r²SCAN gives a neutral missing O atom (VO) (next to 2 Sc) in Ba2ScTaO6 (#123) (30-atom cell) (remark: doubtful: the moment doesn't fit the electron count, so bands are partly filled on this k-mesh) a total spin moment m_s of the cell of 1.125 μ_B and a largest on-site spin moment of 0.037 μ_B. PBEsol gives In on the Sn site (InSn) (site 2 of 2) in SnSiO4 (#3) (1 in 6) a total spin moment m_s of the cell of 1 μ_B and a largest on-site spin moment of 0.106 μ_B. PBE+D3(BJ) predicts that InGaS2 (#187) has a computed largest E_g near the Fermi energy of 1.038 eV and a computed energy gap between occupied and unoccupied states of 1.038 eV. PBE predicts that a neutral Mg-on-In antisite in Mg4InSb (R-3m) (24-atom cell) has a DOS near E_F (about ±0.4 eV) of 0.251 states/eV per atom. PBE gives a neutral Si vacancy (site 1 of 2) in SnGeSi2O8 (Imm2) (36-atom cell) (remark: doubtful: the moment doesn't fit the electron count, so bands are partly filled on this k-mesh) a total spin moment m_s of the cell of 3.805 μ_B and a largest on-site spin moment of 0.545 μ_B. PBEsol predicts that Be2YNbSi2 (#164) (under +2% of biaxial strain in the (0001) plane (on the ordered crystal's own axes)) has a DOS near E_F (about ±0.4 eV) of 0.271 states/eV per atom. PBE gives PtAuSn8 (010) (#21) (5.9 Å film) an electron work function of 4.06 eV. PBEsol predicts that Cs3RbCl4 (#229) has a crystal density of 3.960 g/cm^3, a mean NN distance of 3.493 angstrom, an a-axis length of 8.067 angstrom, an average bond length from Rb to its 8 closest atoms of 3.493 angstrom and an average bond length from Cs to its 8 closest atoms of 3.493 angstrom. LDA gives a sheet of SnGeSeTe (Pm) (1 layer) (remark: doubtful) an electron effective mass of 1.55 m₀. r²SCAN predicts that a neutral missing Sn atom (VSn) in C15b Laves phase MgCu4Sn (24-atom cell) has an average outward displacement of the defect's nearest neighbors of -0.050 angstrom and a largest atomic shift in the host crystal of 0.291 angstrom. PBE0 gives LiCuHgI4 (#16) a computed band gap of 2.12 eV. WC predicts that fcc cobalt metal (110) (8.6 Å film) (remark: doubtful: it includes the strain energy of another functional's geometry) has a surface energy per unit area of 2.87 J m⁻². In the lab, Co (Fm-3m) shows a mean surface energy of 2.282 J/m² (high temperature, near melting point).